{"formula": "Zn2Ba4As3P", "sg": "Cm, No. 8", "xc": "PBEsol", "remark": "doubtful", "one-third of the trace of the high-frequency dielectric tensor": 10.89, "directionally averaged long-wavelength refractive index": 3.300}
{"formula": "Al2InP2N", "sg": "Imm2, No. 44", "xc": "PBEsol", "formation energy per atom [eV atom⁻¹]": -0.53}
{"formula": "Se4O9", "sg": "R-3", "case": "-3% biaxial strain in the (0001) plane", "xc": "vdW-DF3-opt1", "volume [A^3/atom]": 11.8}
{"formula": "CrK2H5", "sg": "P4/mmm, No. 123", "xc": "WC", "remark": "doubtful: it includes the strain energy of another functional's geometry", "formation energy per atom [eV atom⁻¹]": -0.24}